Within r²SCAN+rVV10, the tetragonal polymorph of HfO2 (P42/nmc) with 12.5% of its cation sites taken by Al and 6.25% by Mo (fully relaxed Hf26Al4Mo2O64 supercell, one special quasi-random structure) (remark: the tetragonal cell is distorted, and is tetragonal only on average) is found to have a Bader charge of Al (average) of 2.59 e, a Bader charge of Hf (average) of 2.73 e, a Bader charge of Mo (average) of 2.84 e and a Bader charge of O (average) of -1.36 e.
Within r²SCAN+rVV10, the nonpolar orthorhombic Pbcn polymorph of HfO2 at cation fractions of 6.25% Al and 6.25% Ta (epitaxial constraint: polar phase (001), biaxial strain -2%, orientation of lowest energy for this phase, 1 SQS, Hf28Al2Ta2O64) is found to have a Bader charge of Al (average) of 2.61 e, a Bader charge of Hf (average) of 2.74 e, a Bader charge of Ta (average) of 3.05 e and a Bader charge of O (average) of -1.37 e.
vacancy-compensated Mg-doped zinc-blende AlN (6.25% of cation sites substituted, 2.08% of N sites vacant) (fully relaxed Al45Mg3N47 supercell, one special quasi-random structure) was studied in r²SCAN+rVV10, where its Bader charge of Al (average) equals 2.49 e, its Bader charge of Mg (average) equals 1.66 e and its Bader charge of N (average) equals -2.49 e.
rs-AlN doped with 2.08 cation% Hf and 2.08 anion% C (fully relaxed Al47HfCN47 supercell, one special quasi-random structure) was studied in r²SCAN+rVV10, where its Bader charge of Al (average) equals 2.54 e, its Bader charge of Hf (average) equals 2.34 e, its Bader charge of N (average) equals -2.53 e and its Bader charge of C (average) equals -2.94 e.
layered hexagonal (held flat) AlN with Ca on 16.7% of the cation sites and Ti on 16.7% of the cation sites (clamped to the wurtzite phase's (0001) plane at +1% biaxial strain, one quasi-random Al32Ca8Ti8N48 cell) was studied in r²SCAN+rVV10, where its Bader charge of Al (average) equals 2.51 e, its Bader charge of Ca (average) equals 1.38 e, its Bader charge of Ti (average) equals 2.03 e and its Bader charge of N (average) equals -2.24 e.
Within r²SCAN+rVV10, AlN, layered hexagonal, buckling suppressed by constraint, Y dopant on 33.3% of cation sites (epitaxial constraint: wurtzite-phase (0001), biaxial strain +2%, single quasirandom configuration, Al32Y16N48) is found to have a Bader charge of Al (average) of 2.49 e, a Bader charge of Y (average) of 1.95 e and a Bader charge of N (average) of -2.31 e.
Within r²SCAN+rVV10, zb-AlN:Ca,Ge with Ca on 4.17% and Ge on 4.17% of cation sites (fully relaxed Al44Ca2Ge2N48 supercell, one special quasi-random structure) is found to have a Bader charge of Al (average) of 2.49 e, a Bader charge of Ge (average) of 2.03 e, a Bader charge of Ca (average) of 1.40 e and a Bader charge of N (average) of -2.43 e.